Computed values

r²SCAN+rVV10 predicts that O-covered Cu(111) at a coverage of 18.2 O atoms/nm², starting from the clean surface (cell area 0.66 nm²) (remark: a rebuilt layer, which a real surface needn't reach; from a provisional projection; r2SCAN+rVV10's magnetism here may be an artefact) has an average ICOHP of the intact Cu–Cu back bonds before surface modification, for a lifted surface Cu that binds 2 added O of -0.92 eV and a modified-surface mean ICOHP for the intact backbonds to Cu at a lifted surface Cu atom that binds 2 of the introduced O atoms of -0.38 eV.